DFT results

Calculations on TiSiTe4 in No. 36 with the study of doping limits (r2SCAN+rVV10, against HSE06's band edges) yield a p-type doping limit above the valence-band top of -0.27 eV and a n-type doping limit below the conduction-band bottom of -0.05 eV.
Calculations on SrIr2 in No. 194 with r²SCAN yield a density of 13.79 g/cm³, an energy above competing phases of 56 meV/atom, a cohesive energy of 5.67 eV/atom and a states at Fermi level of 0.74 per eV per atom.
Calculations on NaTaO3 in No. 167 with r2SCAN+U yield a density of 7.08 g/cm³ and an energy above competing phases of -52 meV/atom. Experiment gives NaTaO3 (perovskite type, Pnma) a density of 7.119 g/cm³ (X-ray cell volume).
With r²SCAN, we obtain for VSbO5 in No. 19 a density of 3.93 g/cm³, an energy above competing phases of -30 meV/atom and a cohesive energy of 5.04 eV/atom.
With r2SCAN+rVV10, we obtain for Cs2CuP in No. 63 a calculated band gap of 0.99 eV.
With r²SCAN, we obtain for orthorhombic LiGaS2 a depth of the self-trapped hole's level of 0.89 eV and a hole self-trapping energy of 0.03 eV.
Calculations on Li4Ni9O11 in R-3m with r2SCAN+U+rVV10 (remark: the magnetic order is undecided) yield a magnetic moment of 0.08 μB/atom.
With r2SCAN+U, we obtain for CoTi3TaO10 in No. 2 a calculated least direct gap of 2.03 eV.
With r²SCAN, we obtain for RbKAl2Ta2O6F6 in No. 44 a density of 4.79 g/cm³, an energy above competing phases of 31 meV/atom and a cohesive energy of 5.94 eV/atom.
Calculations on RbLi11TaSb3S16 in No. 4 with r2SCAN+rVV10 yield a formation energy of -1.07 eV/atom.
With r²SCAN, we obtain for Sr2NiSi2 in P21/m a density of 3.76 g/cm³, an energy above competing phases of 84 meV/atom, a cohesive energy of 3.98 eV/atom and a states at Fermi level of 0.28 per eV per atom.
With r²SCAN, we obtain for Mg2InTaO6 in R3 a calculated band gap of 4.46 eV.
Calculations on GaAsO4 in No. 13 with r²SCAN yield a formation energy of -1.65 eV/atom. When GaAsO4 (P3121) is measured, the formation enthalpy is -240.6 kcal/mol, or -1.739 eV/atom (298 K).
With r²SCAN, we obtain for Hf5Au4 in No. 139 a shear modulus of 47 GPa and a Young's modulus of 127 GPa.
Calculations on K5SbH3I in No. 99 with r2SCAN+rVV10 yield a magnetic moment of 0.00 μB/atom.
Calculations on Ta2VB4 in Immm with r²SCAN yield a magnetic moment of 0.00 μB/atom.